Calculated properties

zinc-blende cadmium telluride, Ni_Cd
functional: HSE06
minimum Ni–Te interatomic distance in charge state 0: 2.63 Å
Δr(Ni) from the lattice site, q = 0: 0.09 Å
minimum Ni–Te interatomic distance in charge state -1: 2.60 Å
Δr(Ni) from the lattice site, q = -1: 0.03 Å